* gaseous VCpF⁺, triplet, cation of: (cyclopentadienyl)fluorovanadium: PBE0-D3(BJ)//ωB97X-D3(BJ) (remark: the singlet is spin-contaminated, so the true gap is probably about twice this) electronic energy of the singlet relative to the triplet 0.31 eV